Simulation summary

We ran r²SCAN+rVV10 on the etch step (*O)2Si(OH)2 + HF(g) + HF(g) → (*O)2SiF(OH) + HF(g) + H2O(g) (HF replacing OH, with a second HF as the proton's relay) on hydroxylated (0001) surface of α-quartz SiO₂ with 9.7 geminal silanol groups nm⁻² (surface area of 1.44 nm² per cell) and found that its Bader charge of the reacting Si atom at the transition state is 3.36 e and its Bader charge of the reacting O atom at the transition state is -1.43 e.